Calculated properties

HSE06 hybrid DFT gives C substituting for Si near the interface of nitrided SiO2 with 4H-SiC(11-20) (0.9 Å into the 4H-SiC from interface 1, at a site bonded to 1 C + 2 N + 1 O) (remark: one site in one model; this method missed its lab check) a transition level above valence band of 4H-SiC (+1/0) of 0.01 eV, a transition level below conduction band of 4H-SiC (+1/0) of 3.12 eV, a transition level above valence band of amorphous SiO2 (+1/0) of 2.55 eV and a transition level below conduction band of amorphous SiO2 (+1/0) of 4.92 eV.